Formula & Symmetry & System & Theory & Remark & Density of states within about 0.4 eV of the Fermi level [states/eV per atom] \\
\hline
PtNi$_3$Si$_4$ & No. 6 & (001) plane strained biaxially by -2.4%, remaining dimensions unchanged & GGA-PBEsol & doubtful: the average over energy may be far from the value at the Fermi level itself, and can even change the other way & 0.269 \\